{"formula": "Zn7S4Se3", "sg": "Cm", "case": "neutral vacancy on the S sublattice (V_S) (site 1 of 4), relative to the pure elements, supercell of 28 atoms", "xc": "PET-OMat-S (machine-learned potential)", "formation enthalpy [eV]": 3.52}
{"formula": "In3PSb2", "sg": "P-3m1", "case": "neutral In interstitial (In_i), relative to the pure elements, supercell of 24 atoms", "xc": "r2SCAN", "formation enthalpy [eV]": 1.23}